DFT results

Compound; Space group; Theory; Energy of mixing from Ga6PAs5 and Ga6PSb5 in the C2 structure [meV/atom]
triclinic Ga₆PSb₂As₃; #1; PBE0-1/3; 16.59